Calculated properties

DFT-r2SCAN gives YIrO4 (space group #14) an average electron effective mass of 2.70 m_0. DFT-r2SCAN predicts that NaLiMgCl4 (space group #74) has an average electron effective mass of 0.43 m_0.